Calculated properties

compound, system, functional, remark, result
La on Ni's site in amorphous Ni50Ta50, mean over sites, PBEsol on r2SCAN geometries, not checked against measurements; a learned potential made the glass; only 2 sites gave a value, substitution energy with bulk La and bulk Ni as reference states 3.15 eV
Ta-site Hf in amorphous Ir45Ta55, mean over sites, r²SCAN, not checked against measurements; a learned potential made the glass; only 2 sites gave a value, substitution energy with bulk Hf and bulk Ta as reference states 0.16 eV
one F-for-Al substitution 5.7 Å deep in NiAl(100) with Al termination, F relaxes off the site, BEEF-vdW on rescaled rev-vdW-DF2 geometries, the same calculation in rev-vdW-DF2 missed its lab check on pure metals; the clean slab may be magnetic, "F-for-Al substitutional energy with μ(F) = E(HF, gas) − ½E(H2, gas) and μ(Al) = E(solid Al) per atom 3.62 eV"
Mo(100) with one Mo atom 4.6 Å below the surface replaced by Ag, -, RPBE on rescaled rev-vdW-DF2 geometries, the same calculation in rev-vdW-DF2 missed its lab check on pure metals, energy to replace one molybdenum atom with silver using the elemental solids as reservoirs 2.11 eV
N-terminated ε-TaN(10-11) with one Ta atom 0.6 Å below the surface replaced by W, -, BEEF-vdW on rescaled rev-vdW-DF2 geometries, the same calculation in rev-vdW-DF2 missed its lab check on pure metals, "energy to replace one tantalum atom with tungsten using the elemental solids as reservoirs 1.53 eV; impurity segregation energy, E(this site) − E(same site type 3.7 Å deep) -0.68 eV"
Cu_Ti defect 5.1 Å beneath the Si/Ti-terminated (0001) surface of Ti5Si3, -, rev-vdW-DF2, this method missed its lab check on pure metals, energy to replace one titanium atom with copper using the elemental solids as reservoirs 1.89 eV
S in place of one Si atom 0.4 Å below the Sc-terminated ScSi(010) surface, "axes c < a < b, S relaxes off the site", rev-vdW-DF2, this method missed its lab check on pure metals, S_Si defect formation energy with chemical potentials from gas-phase H2S minus H2 for S and the elemental solid for Si -1.85 eV
Ru(10-11) with one Ru atom 2.3 Å below the surface replaced by Nb, -, RPBE on rescaled rev-vdW-DF2 geometries, the same calculation in rev-vdW-DF2 missed its lab check on pure metals, "energy to replace one ruthenium atom with niobium using the elemental solids as reservoirs -0.87 eV; impurity segregation energy, E(this site) − E(same site type 4.4 Å deep) -0.28 eV"